According to LDA, monoclinic AsCl$_{5}$ (arsenic pentachloride) (space group P2$_{1}$/c, monoclinic) has an electron effective mass m* of 1.27 mₑ.
According to PET-MAD-S 1.6 (machine-learned potential), tetragonal Au4 Bi4 Sr1 (space group I4/m, tetragonal) has a formation energy from the elements of -0.24 eV per atom.
At the PBEsol level, trigonal Co2 Ni1 Pt3 (space group P3m1, trigonal) shows a magnetization M of 0.90 μ_B/atom.
At the HSE06 level, Cu3N (space group Pm-3m) shows a calculated bandgap of 0.97 eV. In experiments on it, the optical gap is 1.92 eV (anti-ReO3, UV-vis absorption).